Task: estimate the DFT-PBEsol result for SrPbZr2O6 (I-42m) (+1.5% biaxial strain in the (001) plane).
Answer: hole effective mass (harmonic mean over directions) 1.632 m_e, total energy per atom referenced to zero strain 5.235 meV per atom and mean in-plane stress (negative in compression) 3.988 GPa

Q: What does DFT-PBE give for Hf2GeSiO8 (No. 82)?
A: The ΔH_f is -2.86 eV atom⁻¹.

Task: estimate the DFT-PBEsol result for ordered Hf0.25Ti0.75O2 (No. 3).
Answer: calculated minimum vertical band gap 2.748 eV

Task: estimate the DFT-HSE06 result for Pb2ZrTiO6 (Fm-3m).
Answer: calculated band gap 3.78 eV

Task: estimate the MACE-MPA-0 (machine-learned potential) result for VMn3O8 (No. 47) (remark: without LO-TO splitting).
Answer: highest-frequency Γ mode without LO–TO splitting 540 cm⁻¹

Task: estimate the DFT-PBE result for a sheet of Bi2Sb2S3Te2Se (remark: doubtful).
Answer: ionization potential 5.09 eV

Task: estimate the r2SCAN+rVV10 result for Lu2LaAlO6 (I4/m).
Answer: calculated band gap 2.58 eV

Q: What does PET-OMat-S+D3(BJ) (machine-learned potential) give for ordered InP0.5As0.5 (No. 156) (+2% biaxial strain in the (0001) plane)?
A: The atomic volume is 27.8 A^3/atom.